ZnSbBr (Cmcm, no. 63) by rev-vdW-DF2 => density 4.87 g/cm³, energy above competing phases 24 meV/atom